formula  symmetry  functional  ΔE_f [eV/atom]
Au3Ti  No. 221  MACE-MPA-0 (machine-learned potential)  -0.12
CdO5RhSr2  No. 71  DFT (LDA)  -2.03